DFT results

## BiAsSe3 [R3m], at 3 GPa
HSE06+D3(BJ) results
calculated minimum vertical band gap: 0.387 eV

## NaRb2TlF6 [R-3], biaxially strained by -2.25% in the (0001) plane
DD-r²SCANH results
calculated minimum vertical band gap: 8.995 eV

## MgCd3SeTe3 [R3m], +3.6% shear strain between [11-20] and [0001]
HSE06 results
calculated minimum vertical band gap: 1.619 eV
strain-induced change in total energy: 1.755 meV/atom
shear stress σ_s: 0.472 GPa

## Rb2Cu2SSe [Amm2], on the lattice of Cs2Cu2SSe
HISS+SOC results
calculated minimum vertical band gap: 2.922 eV